Simulation summary

AuBa2P in R3m, no. 160 was studied in N12, where its electron effective mass equals 0.43 m₀. Co3SiU2 in P6_3/mmc, no. 194 (under biaxial strain of +2.4% in the (0001) plane) was studied in r²SCAN, where its average DOS within approximately ±0.4 eV of the Fermi level equals 0.985 states/eV per atom, its DOS spin polarization near E_F equals 23.03 % and its largest local magnetic moment (spin contribution) equals 1.103 μ_B.